Computed values

[PBEsol] Au5Ag4Al (space group P4/mmm), Hg substituting for Al, 1 in 4: DOS within ~0.4 eV of E_F = 0.273 states/eV per atom
[PBEsol+U] orthorhombic U2O2Cl5 (space group Cmmm, No. 65): magnetic moment per atom = 0.33 μB/atom
[r2SCAN+SOC] AuCu3Zn4 (space group P4/mmm), neutral Cu-on-Au antisite, 32-atom cell, from the pure elements (remark: doubtful: it includes the strain energy of another functional's geometry): ΔE_f = 0.38 eV
[BEEF-vdW] tetragonal Ga10NiCe2 (space group I4/mmm, No. 139), v_Ga^{0} (site 2 of 4), 26-atom cell, from the pure elements (remark: doubtful: it includes the strain energy of another functional's geometry): ΔE_f = -0.62 eV
[r2SCAN] tetragonal Ni3CoFe(100) (space group I4mm, No. 107), 6.1 Å film: DOS within ~0.2 eV of E_F = 0.878 states/eV per atom, spin polarisation near the Fermi level = -67.72 %, max. atomic spin moment m_s = 3.177 μB
[SG4] Pt2Sn3 (space group R-3c) (remark: doubtful): DOS within ~0.2 eV of E_F = 0.356 states/eV per atom
[HSE06] Pb4S2SeTe (space group C2): a-axis length = 8.757 Å, length of lattice vector b = 8.990 Å, unit-cell edge length c = 7.520 Å
[PBEsol] monoclinic CoRaN3 (space group C2/m, No. 12) (remark: without LO-TO splitting): top zone-centre optical mode = 1875 cm⁻¹
[HSE06] tetragonal BiAu2Y2(100) (space group P4/mbm, No. 127), 11.8 Å film: electron work function = 3.61 eV
[Stillinger-Weber (force field)] orthorhombic ordered Cd0.2Zn0.8S (space group Imm2, No. 44): bulk elastic modulus = 76 GPa
[r2SCAN+SOC] tetragonal AgPt12Mg3 (space group P4/mmm, No. 123): DOS within ~0.4 eV of E_F = 0.756 states/eV per atom
[r2SCAN] Co4NiCu (space group P-6): DOS within ~0.4 eV of E_F = 0.802 states/eV per atom, spin polarisation near the Fermi level = -65.44 %, max. atomic spin moment m_s = 1.978 μB